Simulation summary

crystal  symmetry  functional  result
Ru5TiV4  P4/mmm  r2SCAN with spin–orbit coupling  MAE/V -0.047 MJ/m³; anisotropy energy E_ani -0.010 meV per magnetic atom
Ir2Nb3Ta3  Pmm2  r2SCAN meta-GGA  energy of the lowest plasmon mode 16.32 eV; width of the photon-energy range with hyperbolic dispersion 0.00 eV